Calculated properties

## InAl3N4 (#8), (010) slab, top layer InAl3N4, then InAl3N4, from the bulk band edges
HSE06 results
ionization potential (IP): 6.0 eV

## Ce2N2Se (#164), (10-10) slab, top layer a half-occupied layer of Se, then CeN, from the bulk band edges
r2SCAN results
ionization potential (IP): 5.3 eV

## GdO2 (#12), (110) slab, top layer O, then Gd, from the bulk band edges
HSE06 results
ionization potential (IP): 5.6 eV

## K2TeOF4 (#63), (021) slab, top layer K, then KOF2, from the bulk band edges
HSE06 results
ionization potential (IP): 7.1 eV

## rhombohedral holmium oxyfluoride, (01-12) slab, top layer OF, then Ho, from the bulk band edges
HSE06 results
remark: 4f levels left out
ionization potential (IP): 7.7 eV

## hexagonal La2O3 (P-3m1), (01-11) surface, ending in O over La, from the bulk band edges
r2SCAN results
ionization potential (IP): 5.3 eV

## thallium lead iodide (#63), (010) slab, top layer a half-occupied layer of Tl, then 2 I, from the bulk band edges
r2SCAN+rVV10 results
ionization potential (IP): 5.6 eV

## Cu2CdGeSeS3 (Cm), (010) surface, ending in half a plane of CuS over CdGeSeS, from the bulk band edges
HSE06 results
ionization potential (IP): 6.2 eV

## tricalcium tungstate (#14), (001) slab, top layer O, then O and CaW, from the bulk band edges
r2SCAN results
ionization potential (IP): 6.3 eV

## C2AS (#4), (001) slab, top layer O, then CaSiO, from the bulk band edges
HSE06 results
ionization potential (IP): 8.0 eV

## CdZnSeS (#160), (11-20) slab, top layer CdZnSeS, then CdZnSeS, from the bulk band edges
r2SCAN results
ionization potential (IP): 5.6 eV

## Sr2YbTaO6 (P21/c), (10-1) surface, ending in O over O and O, from the bulk band edges
r2SCAN results
ionization potential (IP): 5.6 eV

## Ge3As2Se6 (#166), (01-18) slab, top layer a half-occupied layer of Ge, then Se, Ge, Se and As, from the bulk band edges
r2SCAN+rVV10 results
ionization potential (IP): 4.7 eV

## kyawthuite (bismuth antimonate) (#15), (11-1) slab, top layer O, then Bi and O, from the bulk band edges
HSE06 results
ionization potential (IP): 7.2 eV

## potassium strontium phosphate (#62), (001) slab, top layer Sr, then 2 O, from the bulk band edges
HSE06 results
ionization potential (IP): 5.7 eV

## orthorhombic perovskite cesium calcium iodide, (100) slab, top layer 2 I, then Cs, from the bulk band edges
r2SCAN+rVV10 results
ionization potential (IP): 7.0 eV